Simulation summary

When tungsten at the tantalum position (next to 3 Mo and 11 Ta) in Ta6Mo [R-3m, No. 166] (1 out of 24) is calculated with r²SCAN+SOC, the near-Fermi-level density of states (DOS, window half-width ≈ 0.4 eV) is 1.094 states/eV per atom.
When Zr substituting for Hf (site 2 of 2) in Hf4GaSnN2 [P-6m2] (1 in 16) is calculated with optPBE-vdW (remark: doubtful), the near-Fermi-level density of states (DOS, window half-width ≈ 0.4 eV) is 0.377 states/eV per atom.